Computed values

GaP (gallium monophosphide) (No. 205) (on the lattice of GaAs) was studied in DFT (PBEsol), where its calculated bandgap equals 0.0 eV. As measured, unstrained GaP (cubic, F-43m) has a band gap of 2.26 eV (300 K).
Bi₄GaSe₇ (No. 164) was studied in DFT-LDA (remark: doubtful: it includes the strain energy of another functional's geometry), where its formation enthalpy equals -0.3 eV/atom.
Nb3Co4Ge4 (Immm) was studied in DFT (PBEsol), where its formation enthalpy equals -0.4 eV/atom.
Within DFT (PBEsol), Fe5Pt2PdNi2 (P4/mmm) is found to have a mean atomic volume of 12 Å³/atom.